compound  system  method  W-O WBO (bond to leaving group)  intrinsic atomic orbital partial charge on the central tungsten atom [e]  charge of the departing O atom in the intrinsic atomic orbital basis [e]  Wiberg bond index (WBI) for the new W-F bond
the first intermediate in the aqueous cleavage of the W-O bond of WO2(OH)-OWO2OH (a cluster model of WO3) by HF2⁻ with NH4⁺  3 further explicit waters, etchant at 1 mol/L, its parts already together, a path on which the metal first binds the new group; at this point: with the bond whole and a new group other than water on the metal  ωB97M-V/SMD//B3LYP-D4  0.63  2.08  -0.83  0.30